[r2SCAN with HSE06 band edges] InAl3As4 in P-43m, interstitial Co, an ordered alloy, in the growth that favours it most, with chemical potentials relative to the elements of -0.17 eV for Co (remark: a lower state may be missing; not checked against measurements): ΔHf (EF = E_VBM + Eg/2) = 1.92 eV
[rev-vdW-DF2 with HSE06 band edges] cubic Al4Sb3As in P-43m, no. 215, Nb incorporated on the Al sublattice, an ordered alloy, with the pure elements as reservoirs (remark: not checked against measurements): ΔHf (EF = E_VBM + Eg/2) = 2.56 eV, ground-state defect charge for EF − EV = Eg/2 = 0.00 e
[r2SCAN+rVV10 with HSE06 band edges] monoclinic BiSbTe3 in P2/m, no. 10, interstitial O, an ordered alloy, with the pure elements as reservoirs (remark: an unsure finite-size correction; a lower state may be missing; not checked against measurements): ΔHf (EF = E_VBM + Eg/2) = -0.79 eV, ground-state defect charge for EF − EV = Eg/2 = -2 e
[HSE06] tetragonal GaAlSb2 in P-4m2, no. 115, C incorporated on the Al sublattice, an ordered alloy, with the pure elements as reservoirs (remark: not checked against measurements): ΔHf (EF = E_VBM + Eg/2) = 4.72 eV, ground-state defect charge for EF − EV = Eg/2 = 1 e, formation energy at the VBM for charge state +1 = 4.17 eV, formation energy at the VBM for charge state 0 = 4.90 eV, formation energy at the VBM for charge state -1 = 5.92 eV
[r2SCAN with HSE06 band edges] cubic lanthana in Ia-3, no. 206, C incorporated on the La sublattice, on the 24d site with 6 O neighbours at a mean 2.45 Å, with the pure elements as reservoirs (remark: a lower state may be missing; not checked against measurements): ΔHf (EF = E_VBM + Eg/2) = 7.43 eV, ground-state defect charge for EF − EV = Eg/2 = 1 e
[rev-vdW-DF2 with HSE06 band edges] cubic MgZn3Se4 in P-43m, no. 215, interstitial C, an ordered alloy, with the pure elements as reservoirs (remark: a lower state may be missing; not checked against measurements): ΔHf (EF = E_VBM + Eg/2) = 5.36 eV, ground-state defect charge for EF − EV = Eg/2 = 1 e
[r2SCAN+rVV10 with HSE06 band edges] Mg3CdTe4 in P-43m, interstitial Al, an ordered alloy, with the pure elements as reservoirs (remark: a lower state may be missing; not checked against measurements): ΔHf (EF = E_VBM + Eg/2) = 2.02 eV, ground-state defect charge for EF − EV = Eg/2 = 1 e